First-principles data

When InBAl2N4 in P3m1, No. 156 is calculated with DFT-PBE, the hole mass (harmonic mean over directions) is 0.674 m_e.